Calculated properties

Cr (Pm-3n), Sc substituting for Cr (12-fold site), 1 in 32 by PBEsol => density of states within about 0.4 eV of the Fermi energy 0.907 states/eV per atom
Mn2Zn5, thin film exposing the (001) face, about 10 Å thick ({11-23} on the underlying hexagonal axes), with Ni for the outermost Mn by r2SCAN => density of states within about 0.2 eV of the Fermi energy 0.418 states/eV per atom, spin polarization near E_F -23.88 %, maximum site-projected spin moment 3.838 μ_B
Na3Ca3InP4 (P63mc), Tl substituting for In, 1 in 4 by r2SCAN => a-axis lattice constant 9.366 Å, c-axis lattice parameter 7.110 Å, average of the 4 shortest interatomic distances from the doping site 2.587 Å, relative change in mean atomic volume 0.318 %
BeCd3S2Te2 (R3m), neutral Be vacancy, 32-atom cell by HSE06 => computed widest DOS gap near the Fermi level E_F 0.481 eV, computed energy gap between occupied and unoccupied states 0.000 eV, maximum site-projected spin moment 0.260 μ_B